DFT results

When LaGa2 (P6/mmm) (on the lattice of LaCu2) is calculated with PBEsol+SOC, the density of states N(E) averaged over approximately E_F ± 0.2 eV is 0.575 states/eV per atom and the average Fermi velocity is 4.464 10⁵ m/s.